Simulation summary

hybrid DFT (HSE06) gives orthorhombic Cd2SnO4 (on the r2SCAN structure) a computed VBM–CBM gap of 2.0 eV.